amorphous In-Ga-Zn-O (In:Ga:Zn = 1:2:1), Ga atom (neighbours O at 1.83, 1.83, 1.88 and 1.89 Å; nearest metal In at 2.99 Å; 4.7 Å from the defect) at an O vacancy (charge +1; the missing O was bonded to 1 In and 2 Ga; nearest metals Ga at 1.7 Å, In at 2.7 Å, Ga at 2.9 Å, Ga at 3.0 Å and Zn at 3.1 Å) by HSE06 on r2SCAN geometries (remark: a learned potential made the glass; this form is never the stable one in HSE06) → integrated s spin density within the atom's PAW sphere 0.003 electrons, spin-up minus spin-down p occupancy of the atom's PAW sphere 0.003 electrons, d contribution to the atomic spin moment inside the PAW sphere 0.001 electrons
amorphous InGaZnO4 of low density (5.53 g/cm³), In atom (neighbours O at 2.05, 2.07, 2.11 and 2.12 Å; nearest metal Zn at 3.09 Å; 2.28 Å from the defect) at an O vacancy (charge +1; the missing O was bonded to 1 In, 1 Ga and 2 Zn; nearest metals Ga at 1.8 Å, Zn at 2.0 Å, In at 2.3 Å, Zn at 2.6 Å and Ga at 3.5 Å) by LAK on r2SCAN geometries (remark: a learned potential made the glass; this form is never the stable one in HSE06) → integrated s spin density within the atom's PAW sphere 0.012 electrons, spin-up minus spin-down p occupancy of the atom's PAW sphere 0.004 electrons, d contribution to the atomic spin moment inside the PAW sphere 0.005 electrons
amorphous In2O3, In atom (neighbours O at 2.12, 2.18, 2.21 and 2.21 Å; H at 1.80 Å; nearest metal In at 3.26 Å; 1.8 Å from the defect) at an O vacancy holding one H (charge 0; as H on metal; the missing O was bonded to 3 In; nearest metals In at 2.1 Å, In at 2.5 Å, In at 2.5 Å, In at 3.3 Å and In at 3.6 Å) by r²SCAN (remark: a learned potential made the glass; it may ionize in a larger cell; this form is never the stable one in HSE06) → integrated s spin density within the atom's PAW sphere 0.014 electrons, spin-up minus spin-down p occupancy of the atom's PAW sphere 0.016 electrons, d contribution to the atomic spin moment inside the PAW sphere 0.002 electrons
a-Ga-Zn-O (cation ratio Ga:Zn = 1:2), Zn atom (neighbours O at 1.98, 1.98, 2.02 and 2.36 Å; nearest metal Zn at 2.81 Å; 1.38 Å from the defect) at an O vacancy (charge +1; the missing O was bonded to 1 Ga and 2 Zn; nearest metals Zn at 1.4 Å, Ga at 1.8 Å, Zn at 3.0 Å, Zn at 3.3 Å and Ga at 3.4 Å) by LAK on r2SCAN geometries (remark: a learned potential made the glass; this form is never the stable one in HSE06) → integrated s spin density within the atom's PAW sphere 0.013 electrons, spin-up minus spin-down p occupancy of the atom's PAW sphere 0.022 electrons, d contribution to the atomic spin moment inside the PAW sphere 0.023 electrons
amorphous In-Ga-Zn-O (In:Ga:Zn = 2:1:3), O atom (neighbours Zn at 1.99 Å (which has 4 O), Zn at 2.01 Å (4 O), In at 2.13 Å (6 O), In at 2.24 Å (5 O); 3.48 Å from the defect) at an O vacancy holding one H (charge 0; as H on metal; the missing O was bonded to 2 In, 1 Ga and 1 Zn; nearest metals In at 1.7 Å, In at 1.8 Å, Ga at 2.5 Å, Zn at 2.6 Å and Zn at 3.2 Å) by LAK on r2SCAN geometries (remark: a learned potential made the glass; this form is never the stable one in HSE06) → integrated s spin density within the atom's PAW sphere 0.003 electrons, spin-up minus spin-down p occupancy of the atom's PAW sphere 0.049 electrons
amorphous In-Ga-Zn-O (In:Ga:Zn = 1:1:2), In atom (neighbours O at 2.07, 2.09, 2.10 and 2.18 Å; nearest metal Zn at 3.00 Å; 2.02 Å from the defect) at an O vacancy (charge +1; the missing O was bonded to 1 In, 1 Ga and 1 Zn; nearest metals Ga at 1.6 Å, In at 2.0 Å, Zn at 2.4 Å, Zn at 3.2 Å and Zn at 3.3 Å) by HSE06 on r2SCAN geometries (remark: a learned potential made the glass; this form is never the stable one in HSE06) → integrated s spin density within the atom's PAW sphere 0.025 electrons, spin-up minus spin-down p occupancy of the atom's PAW sphere 0.022 electrons, d contribution to the atomic spin moment inside the PAW sphere 0.012 electrons
amorphous In-Ga-Zn-O (In:Ga:Zn = 2:3:1), O atom (neighbours Zn at 1.87 Å (which has 3 O), In at 2.15 Å (5 O), In at 2.20 Å (6 O); 2.97 Å from the defect) at an O vacancy holding one H (charge 0; as H on metal; the missing O was bonded to 2 Ga and 1 Zn; nearest metals Zn at 2.1 Å, In at 2.1 Å, In at 2.5 Å, Ga at 3.2 Å and Ga at 3.6 Å) by LAK on r2SCAN geometries (remark: a learned potential made the glass; this form is never the stable one in HSE06) → integrated s spin density within the atom's PAW sphere 0.011 electrons, spin-up minus spin-down p occupancy of the atom's PAW sphere 0.099 electrons
a-In-Zn-O (cation ratio In:Zn = 1:1), In atom (neighbours O at 2.01, 2.07, 2.11 and 2.14 Å; nearest metal In at 3.14 Å; 2.53 Å from the defect) at an O vacancy (charge +1; the missing O was bonded to 3 In and 1 Zn; nearest metals In at 2.1 Å, In at 2.5 Å, Zn at 2.6 Å, In at 2.9 Å and Zn at 3.4 Å) by HSE06 on r2SCAN geometries (remark: a learned potential made the glass; it may ionize in a larger cell; this form is never the stable one in HSE06) → integrated s spin density within the atom's PAW sphere 0.010 electrons, spin-up minus spin-down p occupancy of the atom's PAW sphere 0.007 electrons, d contribution to the atomic spin moment inside the PAW sphere 0.005 electrons
amorphous In-Ga-Zn oxide (In:Ga:Zn = 3:1:1), O atom (neighbours Ga at 1.90 Å (which has 4 O), In at 2.27 Å (6 O), In at 2.37 Å (4 O), In at 2.40 Å (5 O); 3.03 Å from the defect) at an O vacancy (charge +1; the missing O was bonded to 3 In and 1 Ga; nearest metals In at 1.9 Å, Ga at 2.0 Å, In at 2.7 Å, In at 2.7 Å and In at 3.6 Å) by r²SCAN (remark: a learned potential made the glass; this form is never the stable one in HSE06) → integrated s spin density within the atom's PAW sphere 0.006 electrons, spin-up minus spin-down p occupancy of the atom's PAW sphere 0.058 electrons
amorphous In-Ga-Zn-O (In:Ga:Zn = 2:1:1), In atom (neighbours O at 2.07, 2.11, 2.12, 2.18 and 2.19 Å; nearest metal In at 3.08 Å; 4.95 Å from the defect) at an O vacancy (charge +1; the missing O was bonded to 2 In and 2 Zn; nearest metals Zn at 2.2 Å, In at 2.2 Å, In at 2.3 Å, Zn at 2.5 Å and Zn at 3.5 Å) by r²SCAN (remark: a learned potential made the glass; it may ionize in a larger cell; this form is never the stable one in HSE06) → integrated s spin density within the atom's PAW sphere 0.003 electrons, spin-up minus spin-down p occupancy of the atom's PAW sphere 0.001 electrons, d contribution to the atomic spin moment inside the PAW sphere 0.000 electrons
amorphous In-Ga-Zn oxide (In:Ga:Zn = 1:4:1), O atom (neighbours Ga at 1.82 Å (which has 4 O), Ga at 1.85 Å (4 O), Zn at 1.90 Å (3 O); 2.76 Å from the defect) at an O vacancy holding two H (charge +1; as H2; the missing O was bonded to 1 In and 2 Ga; nearest metals Ga at 2.1 Å, In at 2.5 Å, Ga at 2.6 Å, Ga at 2.9 Å and Ga at 3.4 Å) by r²SCAN (remark: a learned potential made the glass; this form is never the stable one in HSE06) → integrated s spin density within the atom's PAW sphere 0.003 electrons, spin-up minus spin-down p occupancy of the atom's PAW sphere 0.045 electrons
amorphous Ga2O3, Ga atom (neighbours O at 1.86, 1.87 and 1.87 Å; H at 1.53 Å; nearest metal Ga at 2.95 Å; 1.53 Å from the defect) at an O vacancy holding one H (charge 0; as H on metal; the missing O was bonded to 3 Ga; nearest metals Ga at 1.8 Å, Ga at 2.0 Å, Ga at 2.1 Å, Ga at 3.2 Å and Ga at 3.4 Å) by r²SCAN (remark: a learned potential made the glass; this form is never the stable one in HSE06) → integrated s spin density within the atom's PAW sphere 0.011 electrons, spin-up minus spin-down p occupancy of the atom's PAW sphere 0.015 electrons, d contribution to the atomic spin moment inside the PAW sphere 0.004 electrons
amorphous In-Ga-Zn-O (In:Ga:Zn = 1:3:2), Ga atom (neighbours O at 1.82, 1.82 and 1.83 Å; nearest metal Zn at 2.84 Å; 1.92 Å from the defect) with the most spin in its sphere at an O vacancy (charge +1; the missing O was bonded to 2 Ga and 1 Zn; nearest metals Ga at 1.8 Å, Ga at 1.9 Å, Zn at 2.7 Å, Ga at 3.5 Å and Zn at 3.6 Å) by r²SCAN (remark: a learned potential made the glass; this form is never the stable one in HSE06) → integrated s spin density within the atom's PAW sphere 0.050 electrons, spin-up minus spin-down p occupancy of the atom's PAW sphere 0.077 electrons, d contribution to the atomic spin moment inside the PAW sphere 0.011 electrons
amorphous Ga-Zn oxide (Ga:Zn = 2:1), O atom (neighbours Ga at 1.89 Å (which has 4 O), Ga at 1.91 Å (4 O), Ga at 1.96 Å (4 O); 1.65 Å from the defect) at an O vacancy (charge +1; the missing O was bonded to 3 Ga; nearest metals Ga at 1.6 Å, Ga at 1.8 Å, Ga at 1.9 Å, Ga at 3.3 Å and Zn at 3.5 Å) by HSE06 on r2SCAN geometries (remark: a learned potential made the glass; it may ionize in a larger cell; this form is never the stable one in HSE06) → integrated s spin density within the atom's PAW sphere 0.017 electrons, spin-up minus spin-down p occupancy of the atom's PAW sphere 0.042 electrons
amorphous In-Ga-Zn-O (In:Ga:Zn = 1:3:6), O atom (neighbours Ga at 1.85 Å (which has 3 O), Zn at 2.02 Å (4 O), In at 2.18 Å (6 O); 3.07 Å from the defect) at an O vacancy (charge +1; the missing O was bonded to 1 In, 1 Ga and 2 Zn; nearest metals Ga at 1.9 Å, Zn at 2.0 Å, Zn at 2.3 Å, In at 2.8 Å and Ga at 3.5 Å) by HSE06 on r2SCAN geometries (remark: a learned potential made the glass; this form is never the stable one in HSE06) → integrated s spin density within the atom's PAW sphere 0.005 electrons, spin-up minus spin-down p occupancy of the atom's PAW sphere 0.084 electrons